Within DFT-r2SCAN, tetragonal Ga2Fe2YB (#123) is found to have a mass per unit volume of 6.67 g/cm³, an E_compound − E_competing phases of 124 meV/atom, an atomisation energy per atom of 4.60 eV per atom and a density of states at the Fermi level of 0.39 per eV per atom.
Within DFT-r2SCAN, hexagonal AlNb4C2 (#194) is found to have a mass per unit volume of 6.98 g/cm³, an E_compound − E_competing phases of -5 meV/atom, an atomisation energy per atom of 6.97 eV per atom and a density of states at the Fermi level of 0.25 per eV per atom.